Calculated properties

formula  space group  method  largest lasting moment of a d shell in the paramagnet [μB]  largest instantaneous moment of a d shell [μB]
VPt$_2$S$_3$Se$_3$  Cm  PBEsol+DMFT  1.173  2.028